DFT results

Calculations on an interstitial O2 molecule in amorphous InGaZnO4 (at a site beside a void where it rests at charge 0 as a triplet O2 molecule, with O bonded to no metal, and O bonded to Zn at 2.46 Å) with HSE06 (relaxed in HSE06) (remark: a learned potential made the glass; not checked against measurements, and a related check on crystals missed; one site in one model) yield a transition level below conduction band (0/-2) of 0.81 eV, a transition level below conduction band (0/-1) of 1.29 eV and a transition level below conduction band (-1/-2) of 0.32 eV. With hybrid DFT (HSE06), we obtain for the Cl_O defect in a-In-Ga-Zn-O with a cation ratio of In:Ga:Zn = 1:4:1 (at an O site originally bonded to Ga at 1.88 Å, Ga at 1.89 Å, Ga at 2.00 Å) (remark: a learned potential made the glass; not checked against measurements; one site in one model; may include the glass's own relaxation; the ion has left its site, so it's more like an interstitial near a neutral vacancy; includes a lasting rearrangement of the glass) a transition level below conduction band (+1/-1) of -0.21 eV. Calculations on self-trapped holes (a peroxide at charge +2) in amorphous In-Ga-Zn oxide (In:Ga:Zn = 3:1:2) (mean over sites at the top of the valence band) with HISS (remark: a learned potential made the glass; not checked against measurements, and a related check on crystals missed) yield a transition level below conduction band (+2/0) of 1.69 eV and a transition level above valence band (+2/0) of 1.38 eV. With HISS, we obtain for O_i in a-In-Ga-Zn-O (In:Ga:Zn = 10:1:1) (at a site where it rests at charge 0 as a peroxide ion, with O bonded to Zn at 2.00 Å, In at 2.14 Å, and O bonded to In at 2.17 Å, In at 2.41 Å) (remark: a learned potential made the glass; not checked against measurements, and a related check on crystals missed; a single hole may be bound too weakly; one site in one model; a lower form of another sort isn't counted) a transition level below conduction band (0/-1) of 0.75 eV, a transition level below conduction band (-1/-2) of 1.31 eV, a transition level above valence band (0/-1) of 2.16 eV and a transition level above valence band (-1/-2) of 1.60 eV.